Calculated properties

Formula  Case  Functional  Remark  Result
InGaZnO₄ (amorphous, quench rate = 270 K/ps)  Ga atom (bonded to 4 O; 3.63 Å from the defect) at an O vacancy (charge +2; the missing O was bonded to 1 Ga and 2 Zn; nearest metals Ga at 2.0 Å, Ga at 3.0 Å, Zn at 3.0 Å, Zn at 3.0 Å and Ga at 3.1 Å)  DFT-r2SCAN  such values missed their lab check; a learned potential made the glass; includes a lasting rearrangement of the glass  ⁷¹Ga quadrupole coupling C_Q (eQV_zz/h) 12.4 MHz; electric field gradient asymmetry parameter 0.37
amorphous In-Ga-Zn oxide (In:Ga:Zn = 4:2:3)  Ga atom (bonded to 4 O; 3.88 Å from the defect) at interstitial H (charge +1; as a hydroxyl; nearest metals Zn at 2.3 Å, Zn at 2.4 Å, Zn at 2.8 Å, In at 2.9 Å and Zn at 2.9 Å)  DFT-r2SCAN  such values missed their lab check; a learned potential made the glass; the sign means little, as η is near 1  ⁷¹Ga quadrupole coupling C_Q (eQV_zz/h) -10.2 MHz; electric field gradient asymmetry parameter 0.99
amorphous In-Ga-Zn oxide (In:Ga:Zn = 2:1:1)  Ga atom (bonded to 4 O; 3.71 Å from the defect) at an O vacancy holding one H (charge +1; as H on metal; the missing O was bonded to 1 In, 1 Ga and 1 Zn; nearest metals Ga at 1.8 Å, In at 2.3 Å, Zn at 2.6 Å, Ga at 3.3 Å and Zn at 3.5 Å)  HSE06 on r²SCAN geometries  such values missed their lab check; a learned potential made the glass; the sign means little, as η is near 1  ⁷¹Ga quadrupole coupling C_Q (eQV_zz/h) 13.2 MHz
a-In–Ga–Zn–O with cation ratio In:Ga:Zn = 1:3:2  Ga atom (bonded to 5 O; 3.05 Å from the defect) at interstitial H (charge -1; as a hydroxyl; nearest metals Zn at 2.4 Å, In at 2.7 Å, In at 2.8 Å, Ga at 2.8 Å and Ga at 3.0 Å)  HSE06 on r²SCAN geometries  such values missed their lab check; a learned potential made the glass; it may ionize in a larger cell; metals trap two of the electrons, and in HSE06 such forms are almost never as stable as charge +1  ⁷¹Ga quadrupole coupling C_Q (eQV_zz/h) 19.8 MHz
glassy Ga₂O₃  Ga atom (with a share of the trapped electrons; neighbours O at 1.87, 1.87 and 1.97 Å; nearest metal Ga at 2.45 Å; 1.27 Å from the defect) at an O vacancy (charge 0; the missing O was bonded to 3 Ga; nearest metals Ga at 1.3 Å, Ga at 1.7 Å, Ga at 3.0 Å, Ga at 3.2 Å and Ga at 3.3 Å)  DFT-r2SCAN  such values missed their lab check; a learned potential made the glass; includes a lasting rearrangement of the glass  ⁷¹Ga quadrupole coupling C_Q (eQV_zz/h) 20.9 MHz; electric field gradient asymmetry parameter 0.58
amorphous In-Ga mixed oxide with a molar In-to-Ga ratio of 3:1  Ga atom (with a share of the trapped electrons; neighbours O at 1.84, 1.90 and 1.99 Å; nearest metal In at 2.82 Å; 1.6 Å from the defect) at an O vacancy holding one H (charge -1; as H on metal; the missing O was bonded to 4 In; nearest metals Ga at 1.6 Å, In at 2.2 Å, In at 2.3 Å, In at 2.6 Å and In at 3.7 Å)  DFT-r2SCAN  such values missed their lab check; a learned potential made the glass; it may ionize in a larger cell; metals trap two of the electrons, and in HSE06 such forms are almost never as stable as charge +1; the sign means little, as η is near 1  ⁷¹Ga quadrupole coupling C_Q (eQV_zz/h) 24.9 MHz; electric field gradient asymmetry parameter 0.88
a-In–Ga–Zn–O with cation ratio In:Ga:Zn = 2:3:1  Ga atom (bonded to 4 O at 1.84 to 1.85 Å), quenched, defect-free, sample ID 2  HSE06 on r²SCAN geometries  such values missed their lab check; a learned potential made the glass  ⁷¹Ga quadrupole coupling C_Q (eQV_zz/h) 11.2 MHz
a-In–Ga–Zn–O with cation ratio In:Ga:Zn = 1:2:1  Ga atom (bonded to 4 O at 1.81 to 1.93 Å), quenched, defect-free, sample ID 1  r²SCAN with semicore states  such values missed their lab check; a learned potential made the glass  ⁷¹Ga quadrupole coupling C_Q (eQV_zz/h) 18.0 MHz
a-In–Ga–Zn–O with cation ratio In:Ga:Zn = 2:2:1  Ga atom (bonded to 4 O; 2.48 Å from the defect) at interstitial H (charge +1; as a hydroxyl; nearest metals Ga at 2.3 Å, Ga at 2.5 Å, Zn at 2.6 Å, In at 2.7 Å and Zn at 3.2 Å)  HSE06 on r²SCAN geometries  such values missed their lab check; a learned potential made the glass  ⁷¹Ga quadrupole coupling C_Q (eQV_zz/h) -20.9 MHz
amorphous In-Ga-Zn oxide (In:Ga:Zn = 1:3:6)  Ga atom (bonded to 4 O; 3.65 Å from the defect) at an O vacancy (charge 0; the missing O was bonded to 1 Ga and 3 Zn; nearest metals Zn at 1.5 Å, Ga at 1.5 Å, Zn at 2.0 Å, Zn at 2.3 Å and Zn at 3.4 Å)  LAK on r²SCAN geometries  such values missed their lab check; a learned potential made the glass  ⁷¹Ga quadrupole coupling C_Q (eQV_zz/h) -15.1 MHz
amorphous Ga-Zn mixed oxide with a molar Ga-to-Zn ratio of 1:5  Ga atom (bonded to 4 O; 3.78 Å from the defect) at an O vacancy holding one H (charge +1; as H on metal; the missing O was bonded to 4 Zn; nearest metals Zn at 1.8 Å, Zn at 1.9 Å, Zn at 1.9 Å, Zn at 2.7 Å and Ga at 3.8 Å)  LAK on r²SCAN geometries  such values missed their lab check; a learned potential made the glass  ⁷¹Ga quadrupole coupling C_Q (eQV_zz/h) 29.7 MHz
a-In–Ga–Zn–O with cation ratio In:Ga:Zn = 1:4:1  Ga atom (bonded to 4 O and 1 H; to 5 O without the defect; 1.97 Å from the defect) at an O vacancy holding one H (charge +1; as H on metal; the missing O was bonded to 3 Ga; nearest metals Ga at 1.8 Å, Ga at 2.0 Å, Ga at 2.2 Å, Ga at 3.1 Å and Zn at 3.1 Å)  HSE06 on r²SCAN geometries  such values missed their lab check; a learned potential made the glass  ⁷¹Ga quadrupole coupling C_Q (eQV_zz/h) 20.5 MHz